PBEsol run on C2Ga2TaTi3(11-20) [P3m1], thickness t = 6.1 Å finished: surface energy = 2.71 J/m^2